{"compound": "Zr3PbC", "space_group": "Cmcm", "system": "-0.8% biaxial strain in the (010) plane", "method": "DFT (PBEsol)", "density of states within about 0.2 eV of the Fermi energy [states/eV per atom]": 0.482, "strain energy [meV/atom]": 1.482, "average of the two in-plane principal stresses (tension taken as positive) [GPa]": -1.441}